DFT results

Calculations on the reaction O-[C3H9Si]* + Ru(acac)3 → O-Ru(acac)2* + [C3H9Si]acac (Ru(acac)3 = tris(acetylacetonato)ruthenium) at a full inhibitor layer of (dimethylamino)trimethylsilane (bound by SiMe3(NMe2) + H* → SiC3H9* + C2H7N; 2.8 per nm²), less one molecule per cell, on OH-terminated amorphous SiO2 (4.1 OH nm⁻²) (supercell area 1.45 nm², p_gas = 10 Pa) with transition-state theory on rev-vdW-DF2//r²SCAN+rVV10 (remark: not checked against measurements; a higher saddle may lie on the way; crowded by its periodic images; one patch of a glass that a learned potential made; the slab has a lower form; with estimated vibrations) yield a lg(k/s⁻¹) for the reaction starting from the adsorbed state, 250 °C of -23.2.
With transition-state theory on rev-vdW-DF2//r²SCAN+rVV10, we obtain for the reaction O-[C3H9Si]* + HfCp(OMe)3 → O-Hf(C5H5)(OMe)2* + [C3H9Si]OMe (HfCp(OMe)3 = (cyclopentadienyl)trimethoxohafnium) at a full inhibitor layer of (dimethylamino)trimethylsilane (bound by SiMe3(NMe2) + H* → SiC3H9* + C2H7N; 2.5 per nm²) on amorphous HfO2 with 6.7 OH per nm² (1.19 nm² cell, gas at 10 Pa) (remark: not checked against measurements; from a constrained structure, not a true saddle; one patch of a glass that a learned potential made; with estimated vibrations) a lg(k/s⁻¹) for the reaction starting from the adsorbed state, 250 °C of -5.5.